Simulation summary

Q: What does hybrid DFT (HSE06) give for Zr$_{2}$PdZn$_{2}$ in P4/mbm?
A: The D(E) averaged from about 0.4 eV below to about 0.4 eV above E$_{F}$ is 0.561 states/eV per atom.

Q: What does DFT (PBEsol) give for indium substituting for tin (InSn) in SnGe$_{4}$ in C2/m (1-in-6 replacement)?
A: The D(E) averaged from about 0.4 eV below to about 0.4 eV above E$_{F}$ is 0.140 states/eV per atom.

Task: estimate the mBEEF result for Hf$_{2}$TiTaS$_{2}$Te$_{5}$Se in Pm.
Answer: D(E) averaged from about 0.4 eV below to about 0.4 eV above E$_{F}$ 0.415 states/eV per atom

Q: What does DFT (PBEsol) give for a neutral iron antisite on the calcium site (FeCa) in Ca$_{6}$FeN$_{5}$ in P6$_{3}$/mcm (supercell of 24 atoms)?
A: The D(E) averaged from about 0.4 eV below to about 0.4 eV above E$_{F}$ is 0.303 states/eV per atom, the spin polarisation in the vicinity of the Fermi level is -0.44 %, the net μ$_{spin}$ per cell is 7.066 μ_B and the maximum local spin moment is 2.270 μ_B.